Computed values

transition-state theory on r²SCAN+rVV10 gives the etch step (*Si)GeF3 + HF(g) + H2O(g) → *SiH + GeF4(g) + H2O(g) (HF breaking the last Ge-Si back bond, with H2O as the proton's relay; once the site has reacted with 2 HF) on Si0.5Ge0.5(100)-(2×1), with one H on each dimer atom (at a site where one Ge atom starts bonded to F at 1.72, F at 1.74, F at 1.74, Si at 2.39 Å, 1.22 nm² cell) (remark: this method missed its lab check on barriers; one random arrangement of the alloy) a log10 of the unimolecular rate constant in s⁻¹ at 25 °C, adsorbed state to transition state of -19.4, a log10 of the unimolecular rate constant in s⁻¹ at 250 °C, adsorbed state to transition state of -6.3 and a log10 of the unimolecular rate constant in s⁻¹ at 600 °C, adsorbed state to transition state of 0.7. transition-state theory on r²SCAN+rVV10 gives the etch step (*O)3SiF + HF(g) + iPrOH(g) → (*O)2SiF2 + *OH + CH3(CH(CH3)(OH))(g) (HF breaking the Si-O back bond, with iPrOH as the proton's relay) on OH-terminated SiO2(101) (α-cristobalite, single silanols, 4.9 OH nm⁻²) (1.63 nm² cell) (remark: this method missed its lab check on barriers; a higher saddle may lie on the way; a lower path may exist; the products lie above the transition state) a common logarithm of the rate coefficient in s⁻¹ for crossing the barrier from the adsorbed state at 25 °C of -12.1, a common logarithm of the rate coefficient in s⁻¹ for crossing the barrier from the adsorbed state at 250 °C of -1.9 and a common logarithm of the rate coefficient in s⁻¹ for crossing the barrier from the adsorbed state at 600 °C of 3.6. transition-state theory on r²SCAN+rVV10 predicts that the reaction SiHCl2* → SiHCl* + Cl* (decomposition of an adsorbed fragment; the group's Cl moves to a surface Si atom that is three or more bonds from its site, and its Si atom bonds to a surface Si atom that is two bonds from its site) at the two atoms of one dimer (Si-SiHCl2 and Si-H) on otherwise uncovered silicon (001) surface with 2×1 periodicity (2.36 nm² cell) (remark: this method missed its lab check on barriers; a state with two lone dangling bonds may have a lower, spin-polarized form) has a log10(k/s⁻¹) from the start of the reaction path at 400 °C of 7.4, a log10(k/s⁻¹) from the start of the reaction path at 600 °C of 8.5, a log10(k/s⁻¹) from the start of the reaction path at 800 °C of 9.2 and a log10(k/s⁻¹) from the start of the reaction path at 1000 °C of 9.7.